| formula | space group | case | functional | remark | result |
|---|---|---|---|---|---|
| SrAg2Ge2 | I4/mmm | on the lattice of SrNi2Ge2 | r2SCAN meta-GGA | - | ⟨dNN⟩ 2.560 Å; ⟨dNN⟩ (Ag site, 4-fold coordination) 2.527 Å |
| TiMn2Ga | Fm-3m | on the lattice of WMn2Ga | r2SCAN meta-GGA | doubtful | ⟨dNN⟩ 2.640 Å; ⟨dNN⟩ (Ti site, 8-fold coordination) 2.640 Å |
| InGa2P3 | I-4m2 | +2.4% biaxial strain in the (001) plane, other dimensions held | r2SCAN meta-GGA | - | ⟨dNN⟩ 2.441 Å; shortest In–neighbor distance in the first coordination shell 2.557 Å; maximum first-shell In–neighbour separation r_max 2.557 Å |
| NbMo2Al | Ama2 | on the lattice of WMo2Al | r2SCAN meta-GGA | - | ⟨dNN⟩ 2.545 Å; ⟨dNN⟩ (Nb site, 14-fold coordination) 2.881 Å |
| In5P4Sb | I-4 | on the lattice of In5As4Sb | r2SCAN meta-GGA | - | ⟨dNN⟩ 2.654 Å; ⟨dNN⟩ (P site, 4-fold coordination) 2.643 Å |
| GeGa2O4 | Ama2 | +2% biaxial strain in the (010) plane, other dimensions held | r2SCAN meta-GGA | - | ⟨dNN⟩ 1.842 Å; shortest Ga–neighbor distance in the first coordination shell 1.780 Å; maximum first-shell Ga–neighbour separation r_max 1.910 Å |
| MgGaTlSe2Te2 | C2 | +3% shear strain between [001] and [010] | HSE06 hybrid DFT | - | ⟨dNN⟩ 2.556 Å; shortest Ga–neighbor distance in the first coordination shell 2.433 Å; maximum first-shell Ga–neighbour separation r_max 2.638 Å |
| GaAlN2 | Pmc21 | -3% biaxial strain in the (001) plane, other dimensions held | r2SCAN meta-GGA | - | ⟨dNN⟩ 1.861 Å; shortest N–neighbor distance in the first coordination shell 1.845 Å; maximum first-shell N–neighbour separation r_max 1.934 Å |
| LaAuZnGa2 | I-4m2 | on the lattice of LaCuZnGa2 | r2SCAN meta-GGA | - | ⟨dNN⟩ 2.637 Å; ⟨dNN⟩ (Au site, 4-fold coordination) 2.542 Å |
| K3Cu3As2 | R-3m | on the lattice of K3Cu3P2 | DFT (PBEsol) | - | ⟨dNN⟩ 2.697 Å; ⟨dNN⟩ (As site, 3-fold coordination) 2.323 Å |
| TiMo4AlC2 | P-6m2 | on the lattice of TiNb4AlC2 | r2SCAN meta-GGA | - | ⟨dNN⟩ 2.357 Å; ⟨dNN⟩ (Mo site, 3-fold coordination) 2.149 Å |
| Fe7Pt | Im-3m | on the lattice of Fe7Ni | r2SCAN meta-GGA | - | ⟨dNN⟩ 2.469 Å; ⟨dNN⟩ (Pt site, 8-fold coordination) 2.469 Å |